Calculated properties

When gaseous PdMe2 (name: dimethylpalladium) is calculated with ωB97M-V without VV10//ωB97X-D3(BJ), the dipole moment is 1.50 D.
When the band of the bend of OH bonded to two Al (the 3rd highest in wavenumber of 3 such; one mode per cell) at the reacting site before the step O-H* + Hf(MeCp)2Me(OMe) → O-Hf(MeCp)2(OMe)* + CH4 on hydroxylated α-Al2O3(0001) slab bearing 15.3 bridging OH per square nanometer of surface (1.4 nm² cell) is calculated with rev-vdW-DF2 (remark: such values missed their lab check in r2SCAN+rVV10; less sure, as it couples to atoms that were held), the harmonic wavenumber is 740 cm-1.
We ran LAK on Y3Zn11 in Immm (r2SCAN structure, axes a < b < c) and found that its ballistic conductance per area (across the (001) plane) is 0.404 ×10¹⁵ S/m², its ballistic conductance per area (across the (100) plane) is 0.556 ×10¹⁵ S/m², its ballistic conductance per area (across the (010) plane) is 0.375 ×10¹⁵ S/m², its ballistic conductance per area (across the (110) plane) is 0.534 ×10¹⁵ S/m², its ballistic conductance per area (across the (101) plane) is 0.547 ×10¹⁵ S/m² and its ballistic conductance per area (across the (011) plane) is 0.401 ×10¹⁵ S/m².
We ran rev-vdW-DF2 on the band of the symmetric Si-H stretch of SiH2 bonded to C and Si (one mode per cell) at the reacting site before the step SiH2CH3* → SiH* + CH4(g) (at two bonded surface atoms (Si-SiH2CH3 and Si-H)) on otherwise H-covered Si(110) (1.3 nm² cell) and found that its harmonic wavenumber is 2128 cm-1.
We ran scalar-relativistic r2SCAN on an isolated Ru⁰–Sb⁰ atom pair (lowest electronic state found, relative to the separate atoms) (remark: not checked against measurements) and found that its interaction energy (0.8 Å apart) is 624.0 eV, its interaction energy (0.9 Å apart) is 391.0 eV, its interaction energy (1 Å apart) is 252.7 eV, its interaction energy (1.1 Å apart) is 165.2 eV, its interaction energy (1.2 Å apart) is 108.2 eV and its interaction energy (1.3 Å apart) is 70.41 eV.
We ran HSE06 ΔSCF on r2SCAN geometries on a Ga atom (neighbours O at 1.83, 1.86 and 1.89 Å; H at 1.56 Å; nearest metal Zn at 2.99 Å; 1.56 Å from the defect) at interstitial H (charge -1; as H on metal; nearest metals Ga at 1.6 Å, Ga at 2.5 Å, In at 2.7 Å, Ga at 2.9 Å and Ga at 3.4 Å) in amorphous In-Ga-Zn-O (In:Ga:Zn = 1:4:1) (remark: not checked against measurements; a learned potential made the glass; usually not the lowest form at this charge; without the cell's charged background, about 0.2 eV higher per unit of positive charge) and found that its core-level Ga 2p binding-energy shift (relative to its element's mean in the defect-free film) is -0.41 eV.
We ran RPBE-D3//r2SCAN+rVV10 on ZrCp(NMe2)3 adsorbed on a free monolayer of MoS2 (coverage 0.72 per nm², intact) (remark: not checked against measurements) and found that its adsorption energy (negative if bound) is -0.85 eV.
We ran r2SCAN+rVV10 on TiCl4 adsorbed on bare α-MoO3(010) (coverage 0.77 per nm², intact) and found that its deformation energy of the surface is 0.01 eV, its deformation energy of the adsorbate is 0.02 eV, its interaction energy of the deformed adsorbate and surface is -0.41 eV, its nonlocal dispersion term of the adsorption energy is -0.30 eV, its zero-point energy change on adsorption is 0.01 eV and its highest harmonic wavenumber of the adsorbate is 500 cm-1.
We ran RPBE at r2SCAN's lattice on the vacancy–H complex (V_O–H_i) in ZrSiO4 in I4_1/amd (charge -1, C1 symmetry, local vibrational mode: the highest of 2) and found that its harmonic wavenumber is 1455 cm-1.
We ran r2SCAN with half a core hole on an O atom (neighbours Ga at 1.89 Å (which has 5 O), In at 2.13 Å (5 O), In at 2.14 Å (6 O)) in non-crystalline In-Ga oxide of metal composition In:Ga = 1:1 (defect-free, quenched sample 4, 1 eV broadening, energy scale calibrated to ZnO's measured peak) (remark: such values missed their lab check; a learned potential made the glass) and found that its onset of the O K-edge absorption (where the cross-section reaches 0.25 Mb) is 531.31 eV, its centroid of the O K-edge absorption (over 528 to 548 eV) is 538.66 eV, its peak energy of the O K-edge absorption (1st of 3 peaks) is 533.4 eV, its peak energy of the O K-edge absorption (2nd of 3 peaks) is 535.6 eV and its peak energy of the O K-edge absorption (3rd of 3 peaks) is 541.5 eV.
When gaseous AlC8H17O2, the monomer of Al2(C4H7O2)2(Et)4 (C4H7O2 has SMILES CC(=O)C(C)[O-]) (from the crystal with space group P-1, 2 formula units per primitive cell, an ordered model of a disordered crystal) is calculated with rev-vdW-DF2, the dipole moment is 5.13 D.
When CO2 adsorbed at the bare (010) face of β-Ga2O3 (coverage 0.73 per nm², intact) is calculated with r2SCAN+rVV10 (remark: the surface is metastable, as it has a lower form), the shortest bond from adsorbate O to surface Ga is 1.91 Å, the shortest bond from adsorbate C to surface O is 1.35 Å and the largest change in C-O bond length on adsorption is 0.123 Å.
When an isolated pair of neutral Ne and Zn atoms (lowest electronic state found, relative to the separate atoms) is calculated with scalar-relativistic MP2 (remark: not checked against measurements), the interaction energy (1.6 Å apart) is 3.580 eV, the interaction energy (1.8 Å apart) is 1.862 eV, the interaction energy (2 Å apart) is 1.026 eV, the interaction energy (2.2 Å apart) is 0.575 eV, the interaction energy (2.4 Å apart) is 0.319 eV and the interaction energy (2.6 Å apart) is 0.172 eV.
We ran r2SCAN-D4//ωB97X-D3(BJ) on the gas-phase dissociative ionization e⁻ + InFCl2 → InFCl + Cl⁺ + 2 e⁻ (remark: not checked against measurements) and found that its thermochemical threshold energy at 0 K is 16.60 eV.
We ran r²SCAN on interstitial Mo diffusion in ZrN in Fm-3m and found that its Bader charge of Mo (at the transition state) is 0.15 e, its magnetic moment of Mo (at the transition state) is 0.0 μB, its relaxation volume (at the transition state) is 26.1 Å³, its shortest Mo-N distance (at the transition state) is 2.06 Å and its shortest Mo-Zr distance (at the transition state) is 2.26 Å.
We ran optB88-vdW//rev-vdW-DF2 on SiBr2Cl_ads → SiBr2_ads + Cl_ads on silicon-terminated Mo5Si3(110) (remark: the same calculation in rev-vdW-DF2 missed its lab check; further bonds break past the saddle) and found that its activation barrier from the adsorbed reactant is 0.25 eV.